Task: estimate the r²SCAN+rVV10 result for ScHf(CN2)2N (C2/m).
Answer: volumetric mass density 4.48 g/cc, energy relative to competing phases 7 meV atom⁻¹ and E_coh 6.65 eV atom⁻¹

Task: estimate the DFT (r2SCAN) result for LiMnSe2 (Pnnm).
Answer: net spin moment 1.0 μ_B/atom